| formula | space group | theory | result |
|---|---|---|---|
| Zr2ScN3 | Immm, No. 71 | r2SCAN | interband contribution to ε_2 at 0.5 eV 5.5; interband contribution to ε_2 at 0.75 eV 12; interband contribution to ε_2 at 1 eV 20; interband contribution to ε_2 at 1.25 eV 5.6; interband contribution to ε_2 at 1.5 eV 2.5; interband contribution to ε_2 at 2 eV 0.80 |
| Cu3PdCa2As4 | P-4m2, No. 115 | r2SCAN | interband contribution to ε_2 at 0.5 eV 65; interband contribution to ε_2 at 0.75 eV 48; interband contribution to ε_2 at 1 eV 32; interband contribution to ε_2 at 1.25 eV 16; interband contribution to ε_2 at 1.5 eV 6.8; interband contribution to ε_2 at 2 eV 5.0 |
| Ag3Zn3Al2 | C2/m | r2SCAN | interband contribution to ε_2 at 3 eV 13; interband contribution to ε_2 at 5 eV 2.4 |
| Hf2Pd3Au | P4mm | r2SCAN | interband contribution to ε_2 at 3 eV 15; interband contribution to ε_2 at 5 eV 16 |
| Pt2AgTe3 | P-3m1, No. 164 | r2SCAN | interband contribution to ε_2 at 3 eV 15; interband contribution to ε_2 at 5 eV 8.6 |
| AlPdRhZr | I-4m2, No. 119 | r2SCAN | interband contribution to ε_2 at 0.5 eV 50; interband contribution to ε_2 at 0.75 eV 28; interband contribution to ε_2 at 1 eV 28; interband contribution to ε_2 at 1.25 eV 27; interband contribution to ε_2 at 1.5 eV 26; interband contribution to ε_2 at 2 eV 22 |
| SrAg7Zn5 | Imm2 | r2SCAN | interband contribution to ε_2 at 3 eV 4.3; interband contribution to ε_2 at 5 eV 4.4 |
| RhPd3Se8 | R-3m, No. 166 | r²SCAN+rVV10 | interband contribution to ε_2 at 0.5 eV 33; interband contribution to ε_2 at 0.75 eV 17; interband contribution to ε_2 at 1 eV 23; interband contribution to ε_2 at 1.25 eV 18; interband contribution to ε_2 at 1.5 eV 19; interband contribution to ε_2 at 2 eV 21 |